Formula & Space group & Case & Theory & Spin-up minus spin-down p occupation in the atom's PAW sphere [electrons] \\
\hline
wurtzite gallium nitride & - & substitutional K impurity at the Ga site, charge 0, spin 1, about Cs symmetry, nucleus: N with 4 Ga at 1.93 to 1.96 Å, 2.83 Å from the atom with the most spin, mean of 2 alike & HSE06 & 0.034 \\
w-aluminum nitride & - & defect pair of a substitutional Ca impurity at the Al site and a substitutional Ca impurity at the Al site, charge 0, spin 1, about C1 symmetry, nucleus: N with 2 Al at 1.84 to 1.85 Å and 2 Ca at 2.21 to 2.27 Å, with the most spin & HSE06 & 0.502 \\
monoclinic hafnium oxide & P2$_1$/c, no. 14 & defect pair of a substitutional Sn impurity at the Hf site and Cu at an interstitial site, charge +2, spin 1/2, about C1 symmetry, nucleus: O with 1 Cu at 1.93 Å, 2 Hf at 2.14 to 2.22 Å and 1 Sn at 2.15 Å, 1.93 Å from the atom with the most spin & HSE06 & 0.073 \\
monoclinic ZrO2 & P21/c & Au on Zr's site, charge -2, spin 1/2, about C1 symmetry, nucleus: O with 4 Zr at 2.11 to 2.28 Å, 4.49 Å from the atom with the most spin & HSE06 & 0.007 \\